Simulation summary

Compound	System	Theory	Result
[Ru(C₂H₄NO₂)₃](aq)	octahedral, doublet, ligand bound by 3 amine N and 3 carboxyl O; ligand, in any protonation state: glycinate	B3LYP-D4/C-PCM with 12 explicit outer waters	⟨r(Ru–O_carboxyl)⟩ 2.033 Å; ⟨r(Ru–N_amine)⟩ 2.111 Å; number of hydrogen bonds donated to outer-sphere water molecules 4; number of hydrogen bonds donated to the solute by outer-shell water molecules 6
[RuO₂(C₂H₃O₂)(OH)(H₂O)](aq)	trigonal bipyramidal, triplet, ligand bound by 1 carboxyl O; ligand, in any protonation state: acetate	B3LYP-D4/C-PCM with 12 explicit outer waters	⟨r(Ru–O_carboxyl)⟩ 2.025 Å; average Ru=O bond length 1.713 Å; mean Ru–O(hydroxido) bond length 1.858 Å; average Ru–O_w bond distance 2.068 Å; number of hydrogen bonds donated to outer-sphere water molecules 3; number of hydrogen bonds donated to the solute by outer-shell water molecules 3